Calculated properties

## NiCu3 (space group P4/mmm), neutral nickel-on-copper antisite (next to 12 Cu), Ni-rich environment, 32 atoms per supercell
PBEsol results
formation energy: 0.12 eV

## Hf3V3Ag4 (space group Amm2)
PBEsol results
density of states within about 0.4 eV of the Fermi level: 0.926 states/eV per atom